RPBE predicts that Cl substituting for Al at the Σ5 (310)[001] symmetric tilt grain boundary in L1_2-Al3Sc (one segregated atom for every 1.06 nm² of boundary) (remark: not checked against measurements) has a segregation energy from a substitutional site in bulk Al3Sc (negative if bound) (most stable site) of -1.76 eV. rev-vdW-DF2 gives P substituting for Sc at the coincidence interface of Al3Sc(111) with two sheets of graphene (1 solute atom/0.87 nm², supercell matching 3:16 surface cells, rotation θ = 30°, ε(graphene) = 1.8%, 1.8%) (remark: not checked against measurements; an idealized interface, with no sites tried inside the graphene; the solute relaxes over 1 Å off that site) a segregation energy from a substitutional site in bulk Al3Sc (negative if bound) (most stable site) of -1.56 eV. RPBE gives Cl on the Sc site at the coincidence interface between Al3Sc(111) and N-terminated TiN(111) (one solute atom per 0.87 nm², with TiN strained -3.4% and -3.4% to fit a 1:4 surface-cell match at 0° rotation) (remark: not checked against measurements; an idealized interface, with no sites tried inside the TiN) a segregation energy from a substitutional site in bulk Al3Sc (negative if bound) (most stable site) of -0.88 eV. RPBE predicts that Cu substituting for Sc at the coincidence interface of Al3Sc(111) with O-terminated α-quartz SiO2(0001) (one solute atom per 0.87 nm², matched at 3:4 surface cells, rotated by 30°, SiO2 strained by 1.7% and 1.7%) (remark: not checked against measurements; an idealized interface, with no sites tried inside the SiO2; the partner has distorted; a lower structure may exist; the solute relaxes over 1 Å off that site) has a segregation energy from a substitutional site in bulk Al3Sc (negative if bound) (most stable site) of -0.69 eV.